{"compound": "Cl2O4Rb5Sb", "space_group": "Amm2", "method": "r²SCAN+rVV10", "hole effective mass along the a axis [m_0]": 1.7}